At the HSE level, a platinum atom occupying a palladium lattice site (Pt_Pd) (next to 4 Pd and 8 V) in V2Pd3 (I4/mmm) (1 in 15) shows a DOS near EF (about ±0.4 eV) of 0.662 states/eV per atom.